Computed values

With PBE0, we obtain for 2H-AlCuO₂ (+2.4% biaxial strain in the (0001) plane) a calculated band gap of 4.2 eV. Calculations on HfGeSi2O8 (P3m1) with DFT (r2SCAN) yield a calculated band gap of 4.8 eV. With HSE06@PBE, we obtain for Ga₂InPAs₂ (Imm2) (-1% biaxial strain in the (001) plane) a calculated band gap of 1.1 eV. Calculations on Ge₂ZrTiO₆ (P4/mmm) (at 8 GPa) with hybrid DFT (HSE06) yield a calculated band gap of 2.4 eV. Calculations on Mg₈S₇Se (P3m1) (+0.5% uniaxial strain along [0001]) with DFT (r2SCAN) yield a calculated band gap of 3.4 eV. With HSE03, we obtain for CdZnO2 (P3m1) (+2% biaxial strain in the (0001) plane) a calculated band gap of 1.3 eV. With HSE06@PBE, we obtain for NaBaLaTeO6 (F-43m) a calculated band gap of 5.5 eV. With DFT (PBEsol), we obtain for a 2D sheet of LaNdI₄ a calculated band gap of 0.0 eV. With HSE06@PBE, we obtain for Zn2Al3InSe8 (C2) a calculated band gap of 2.7 eV. With DFT (r2SCAN), we obtain for Al₃Cu₄Ru₃ (Pm) (at 2.5 GPa) a calculated band gap of 0.0 eV. Calculations on PbPd₂Li (Fm3̄m) with AM05 yield a calculated band gap of 0.0 eV. With DFT (PBE), we obtain for Hf₅SiN₈ (R3̄m) a calculated band gap of 1.1 eV. Calculations on TaLi₇As₄ (C2/c) with DFT (LDA) yield a calculated band gap of 1.6 eV. Calculations on Al₃GaP₄ (Cm) (on the lattice of GaAl3As4) with GLLB-SC yield a calculated band gap of 2.9 eV. Calculations on ScCu2GaO4 (P312) with DFT (PBEsol) yield a calculated band gap of 1.6 eV. Calculations on AlRbH₄ (I4̄m2) with HSE06@PBE yield a calculated band gap of 4.9 eV.